First-principles data

Task: estimate the LAK with a full core hole on r2SCAN geometries result for an O atom (neighbours Ga at 1.85 Å (which has 5 O), In at 2.02 Å (6 O), In at 2.22 Å (6 O)) in amorphous indium gallium oxide with an atomic In:Ga ratio of 1:1 (non-defective cell, melt-quench realization 2, spectrum broadened by 1 eV, photon energies calibrated using the experimental ZnO peak) (remark: such values missed their lab check; a learned potential made the glass).
Answer: onset energy of the oxygen K-edge NEXAFS spectrum at the 0.25 Mb level 531.45 eV, O K-edge absorption centroid position in the 528–548 eV window 538.70 eV, O K-edge XAS peak position (1st of 5 peaks) 532.8 eV, position of the 2nd of 5 oxygen K-edge absorption peaks 534.6 eV, O K-edge absorption peak energy (3rd of 5 peaks) 538.7 eV and O K-edge NEXAFS peak position (4th of 5) 541.5 eV

Task: estimate the r2SCAN with half a core hole result for an O atom (of a hydroxyl; neighbours In at 2.23 Å (which has 5 O), In at 2.26 Å (6 O), In at 2.31 Å (5 O); H at 0.995 Å; 1.0 Å from the defect) at interstitial H (charge +1; as a hydroxyl; nearest metals In at 2.6 Å, In at 2.6 Å, In at 2.7 Å, Ga at 2.8 Å and In at 3.0 Å) in a-InGaZnO (In:Ga:Zn = 4:2:3) (broadened by 1 eV, energy scale aligned to the experimental peak of ZnO) (remark: such values missed their lab check; a learned potential made the glass).
Answer: onset energy of the oxygen K-edge NEXAFS spectrum at the 0.25 Mb level 532.93 eV, O K-edge absorption centroid position in the 528–548 eV window 539.87 eV, O K-edge XAS peak position (1st of 3 peaks) 534.3 eV, position of the 2nd of 3 oxygen K-edge absorption peaks 540.4 eV and O K-edge absorption peak energy (3rd of 3 peaks) 544.8 eV

Q: What does r2SCAN with half a core hole give for an O atom (neighbours Zn at 1.88 Å (which has 3 O), Zn at 2.09 Å (4 O), In at 2.13 Å (5 O), In at 2.26 Å (6 O); 2.23 Å from the defect) at an O vacancy (charge +2; the missing O was bonded to 1 Ga and 2 Zn; nearest metals Zn at 1.9 Å, Zn at 2.1 Å, Ga at 2.6 Å, Ga at 3.1 Å and Zn at 3.2 Å) in a-InGaZnO (In:Ga:Zn = 1:1:2) (broadened by 1 eV, energy scale aligned to the experimental peak of ZnO) (remark: such values missed their lab check; a learned potential made the glass)?
A: The onset energy of the oxygen K-edge NEXAFS spectrum at the 0.25 Mb level is 531.40 eV, the O K-edge absorption centroid position in the 528–548 eV window is 538.66 eV, the O K-edge XAS peak position (1st of 2 peaks) is 532.8 eV and the position of the 2nd of 2 oxygen K-edge absorption peaks is 541.8 eV.

Q: What does r2SCAN with a full core hole give for an O atom (neighbours Ga at 1.80 Å (which has 4 O), Zn at 1.90 Å (4 O), Zn at 2.13 Å (5 O)) in a-InGaZnO (In:Ga:Zn = 1:3:6) (non-defective cell, melt-quench realization 2, spectrum broadened by 1 eV, photon energies calibrated using the experimental ZnO peak) (remark: such values missed their lab check; a learned potential made the glass)?
A: The onset energy of the oxygen K-edge NEXAFS spectrum at the 0.25 Mb level is 531.71 eV, the O K-edge absorption centroid position in the 528–548 eV window is 538.55 eV, the O K-edge XAS peak position (1st of 3 peaks) is 535.2 eV, the position of the 2nd of 3 oxygen K-edge absorption peaks is 537.6 eV and the O K-edge absorption peak energy (3rd of 3 peaks) is 545.6 eV.

Q: What does LAK with a full core hole on r2SCAN geometries give for an O atom (of a hydroxyl; neighbours In at 2.14 Å (which has 6 O), In at 2.17 Å (6 O), In at 2.20 Å (5 O); H at 1.044 Å; 1.04 Å from the defect) at interstitial H (charge +1; as a hydroxyl; nearest metals In at 2.5 Å, In at 2.6 Å, In at 2.7 Å, In at 2.7 Å and In at 2.7 Å) in In2O3 with an amorphous structure (broadened by 1 eV, energy scale aligned to the experimental peak of ZnO) (remark: such values missed their lab check; a learned potential made the glass)?
A: The onset energy of the oxygen K-edge NEXAFS spectrum at the 0.25 Mb level is 533.07 eV, the O K-edge absorption centroid position in the 528–548 eV window is 539.88 eV, the O K-edge XAS peak position (1st of 2 peaks) is 534.5 eV and the position of the 2nd of 2 oxygen K-edge absorption peaks is 540.8 eV.

Task: estimate the r2SCAN with half a core hole result for an O atom (neighbours Ga at 1.85 Å (which has 5 O), In at 2.08 Å (4 O), In at 2.10 Å (6 O); 3.79 Å from the defect) at an O vacancy (charge 0; the missing O was bonded to 3 In and 1 Ga; nearest metals In at 1.9 Å, In at 2.0 Å, In at 2.5 Å, Ga at 2.5 Å and Ga at 2.9 Å) in InGaZnO4 with an amorphous structure (broadened by 1 eV, energy scale aligned to the experimental peak of ZnO) (remark: such values missed their lab check; a learned potential made the glass).
Answer: onset energy of the oxygen K-edge NEXAFS spectrum at the 0.25 Mb level 532.22 eV, O K-edge absorption centroid position in the 528–548 eV window 538.99 eV, O K-edge XAS peak position (1st of 3 peaks) 534.5 eV, position of the 2nd of 3 oxygen K-edge absorption peaks 539.8 eV and O K-edge absorption peak energy (3rd of 3 peaks) 542.4 eV

Task: estimate the LAK with a full core hole on r2SCAN geometries result for an O atom (neighbours Ga at 1.82 Å (which has 4 O), In at 2.08 Å (5 O), In at 2.18 Å (6 O)) in a-InGaZnO (In:Ga:Zn = 5:1:3) (non-defective cell, melt-quench realization 3, spectrum broadened by 1 eV, photon energies calibrated using the experimental ZnO peak) (remark: such values missed their lab check; a learned potential made the glass).
Answer: onset energy of the oxygen K-edge NEXAFS spectrum at the 0.25 Mb level 531.59 eV, O K-edge absorption centroid position in the 528–548 eV window 538.68 eV, O K-edge XAS peak position (1st of 4 peaks) 533.6 eV, position of the 2nd of 4 oxygen K-edge absorption peaks 537.1 eV, O K-edge absorption peak energy (3rd of 4 peaks) 541.6 eV and O K-edge NEXAFS peak position (4th of 4) 544.3 eV

Task: estimate the r2SCAN with a full core hole result for an O atom (neighbours Ga at 1.90 Å (which has 4 O), Zn at 1.94 Å (4 O), Zn at 1.98 Å (3 O), Zn at 2.05 Å (3 O); 3.17 Å from the defect) at an O vacancy (charge 0; the missing O was bonded to 4 Zn; nearest metals Zn at 1.5 Å, Zn at 1.8 Å, Zn at 1.9 Å, Zn at 3.2 Å and Zn at 3.3 Å) in amorphous In-Ga-Zn oxide (In:Ga:Zn = 1:1:4) (1 eV broadening, energy scale calibrated to ZnO's measured peak) (remark: such values missed their lab check; a learned potential made the glass).
Answer: onset energy of the oxygen K-edge NEXAFS spectrum at the 0.25 Mb level 532.56 eV, O K-edge absorption centroid position in the 528–548 eV window 538.75 eV, O K-edge XAS peak position (1st of 4 peaks) 534.2 eV, position of the 2nd of 4 oxygen K-edge absorption peaks 536.7 eV, O K-edge absorption peak energy (3rd of 4 peaks) 538.6 eV and O K-edge NEXAFS peak position (4th of 4) 545.0 eV

Q: What does r2SCAN with half a core hole give for an O atom (neighbours In at 2.10 Å (which has 6 O), In at 2.18 Å (5 O), In at 2.20 Å (6 O), In at 2.22 Å (6 O)) in amorphous indium zinc oxide with an atomic In:Zn ratio of 1:1 (non-defective cell, melt-quench realization 1, spectrum broadened by 1 eV, photon energies calibrated using the experimental ZnO peak) (remark: such values missed their lab check; a learned potential made the glass)?
A: The onset energy of the oxygen K-edge NEXAFS spectrum at the 0.25 Mb level is 531.21 eV, the O K-edge absorption centroid position in the 528–548 eV window is 538.39 eV, the O K-edge XAS peak position (1st of 2 peaks) is 533.8 eV and the position of the 2nd of 2 oxygen K-edge absorption peaks is 538.8 eV.

Task: estimate the r2SCAN with a full core hole result for an O atom (neighbours Ga at 1.83 Å (which has 4 O), Ga at 1.95 Å (5 O), In at 2.21 Å (6 O); 3.92 Å from the defect) at an O vacancy (charge 0; the missing O was bonded to 2 In, 1 Ga and 1 Zn; nearest metals Zn at 1.5 Å, In at 1.9 Å, Ga at 2.5 Å, In at 2.6 Å and Zn at 3.1 Å) in a-InGaZnO (In:Ga:Zn = 2:1:2) (broadened by 1 eV, energy scale aligned to the experimental peak of ZnO) (remark: such values missed their lab check; a learned potential made the glass).
Answer: onset energy of the oxygen K-edge NEXAFS spectrum at the 0.25 Mb level 532.39 eV, O K-edge absorption centroid position in the 528–548 eV window 538.75 eV, O K-edge XAS peak position (1st of 2 peaks) 534.4 eV and position of the 2nd of 2 oxygen K-edge absorption peaks 537.3 eV

Q: What does LAK with a full core hole on r2SCAN geometries give for an O atom (neighbours Ga at 1.87 Å (which has 5 O), Ga at 1.96 Å (5 O), Ga at 1.97 Å (5 O)) in Ga2O3 with an amorphous structure (non-defective cell, melt-quench realization 2, spectrum broadened by 1 eV, photon energies calibrated using the experimental ZnO peak) (remark: such values missed their lab check; a learned potential made the glass)?
A: The onset energy of the oxygen K-edge NEXAFS spectrum at the 0.25 Mb level is 532.43 eV, the O K-edge absorption centroid position in the 528–548 eV window is 538.97 eV, the O K-edge XAS peak position (1st of 4 peaks) is 534.0 eV, the position of the 2nd of 4 oxygen K-edge absorption peaks is 538.1 eV, the O K-edge absorption peak energy (3rd of 4 peaks) is 540.4 eV and the O K-edge NEXAFS peak position (4th of 4) is 545.4 eV.

Task: estimate the r2SCAN with half a core hole result for an O atom (neighbours Ga at 1.84 Å (which has 4 O), In at 2.11 Å (5 O), In at 2.21 Å (6 O); 2.57 Å from the defect) at an O vacancy (charge 0; the missing O was bonded to 2 In and 2 Ga; nearest metals Ga at 1.8 Å, In at 1.9 Å, Ga at 2.2 Å, In at 2.7 Å and Ga at 3.3 Å) in amorphous indium gallium oxide with an atomic In:Ga ratio of 3:1 (broadened by 1 eV, energy scale aligned to the experimental peak of ZnO) (remark: such values missed their lab check; a learned potential made the glass; it may ionize in a larger cell).
Answer: onset energy of the oxygen K-edge NEXAFS spectrum at the 0.25 Mb level 531.59 eV, O K-edge absorption centroid position in the 528–548 eV window 538.59 eV, O K-edge XAS peak position (1st of 3 peaks) 533.5 eV, position of the 2nd of 3 oxygen K-edge absorption peaks 537.6 eV and O K-edge absorption peak energy (3rd of 3 peaks) 543.2 eV

Task: estimate the r2SCAN with half a core hole result for an O atom (of a hydroxyl; neighbours In at 2.14 Å (which has 6 O), In at 2.34 Å (6 O), In at 2.43 Å (5 O); H at 0.969 Å; 0.97 Å from the defect) at interstitial H (charge +1; as a hydroxyl; nearest metals In at 2.5 Å, In at 2.8 Å, In at 2.9 Å, In at 3.1 Å and In at 3.1 Å) in a-InGaZnO (In:Ga:Zn = 3:1:1) (broadened by 1 eV, energy scale aligned to the experimental peak of ZnO) (remark: such values missed their lab check; a learned potential made the glass).
Answer: onset energy of the oxygen K-edge NEXAFS spectrum at the 0.25 Mb level 533.10 eV, O K-edge absorption centroid position in the 528–548 eV window 539.85 eV, O K-edge XAS peak position (1st of 4 peaks) 534.6 eV, position of the 2nd of 4 oxygen K-edge absorption peaks 536.3 eV, O K-edge absorption peak energy (3rd of 4 peaks) 540.7 eV and O K-edge NEXAFS peak position (4th of 4) 547.2 eV

Q: What does r2SCAN with half a core hole give for an O atom (neighbours Zn at 1.94 Å (which has 5 O), In at 2.12 Å (5 O), In at 2.31 Å (6 O), In at 2.33 Å (6 O)) in a-InGaZnO (In:Ga:Zn = 3:1:2) (non-defective cell, melt-quench realization 1, spectrum broadened by 1 eV, photon energies calibrated using the experimental ZnO peak) (remark: such values missed their lab check; a learned potential made the glass)?
A: The onset energy of the oxygen K-edge NEXAFS spectrum at the 0.25 Mb level is 531.63 eV, the O K-edge absorption centroid position in the 528–548 eV window is 538.38 eV, the O K-edge XAS peak position (1st of 2 peaks) is 533.3 eV and the position of the 2nd of 2 oxygen K-edge absorption peaks is 536.7 eV.

Q: What does r2SCAN with half a core hole give for an O atom (neighbours Ga at 1.96 Å (which has 5 O), In at 2.03 Å (5 O), In at 2.18 Å (5 O), In at 2.35 Å (6 O)) in a-InGaZnO (In:Ga:Zn = 2:1:1) (non-defective cell, melt-quench realization 1, spectrum broadened by 1 eV, photon energies calibrated using the experimental ZnO peak) (remark: such values missed their lab check; a learned potential made the glass)?
A: The onset energy of the oxygen K-edge NEXAFS spectrum at the 0.25 Mb level is 531.66 eV, the O K-edge absorption centroid position in the 528–548 eV window is 538.78 eV, the O K-edge XAS peak position (1st of 4 peaks) is 533.1 eV, the position of the 2nd of 4 oxygen K-edge absorption peaks is 536.8 eV, the O K-edge absorption peak energy (3rd of 4 peaks) is 538.8 eV and the O K-edge NEXAFS peak position (4th of 4) is 542.9 eV.

Task: estimate the r2SCAN with a full core hole result for an O atom (neighbours Ga at 1.83 Å (which has 4 O), In at 2.11 Å (5 O), In at 2.14 Å (6 O)) in a-InGaZnO (In:Ga:Zn = 10:1:1) (non-defective cell, melt-quench realization 4, spectrum broadened by 1 eV, photon energies calibrated using the experimental ZnO peak) (remark: such values missed their lab check; a learned potential made the glass).
Answer: onset energy of the oxygen K-edge NEXAFS spectrum at the 0.25 Mb level 531.81 eV, O K-edge absorption centroid position in the 528–548 eV window 538.32 eV, O K-edge XAS peak position (1st of 3 peaks) 533.9 eV, position of the 2nd of 3 oxygen K-edge absorption peaks 536.9 eV and O K-edge absorption peak energy (3rd of 3 peaks) 539.8 eV